Simulation summary

crystal & symmetry & theory & remark & result \\
\hline
ZrIrCoAl & F$\bar{4}$3m & PET-OMat-S (machine-learned potential) & - & enthalpy of formation -0.74 eV per atom \\
TiIr$_2$Au & P4/mmm & HSE & - & calculated E$_{gap}$ 0.00 eV \\
Ta2NbAsSb2 & Amm2 & LDA & - & DOS within ~0.2 eV of E$_F$ 0.202 states/eV per atom \\
ordered LiBr$_{0.25}$Cl$_{0.75}$ & Amm2 & r²SCAN & doubtful & direction-averaged hole mass m$_h$ (harmonic mean) 1.549 m₀ \\